First-principles data

Ba4CoNi3Ga8 (Cm) by r2SCAN+rVV10 (remark: doubtful: it includes the strain energy of another functional's geometry) => formation energy referenced to the Cmcm phases of BaNiGa2 and BaCoGa2 -0.647 meV/atom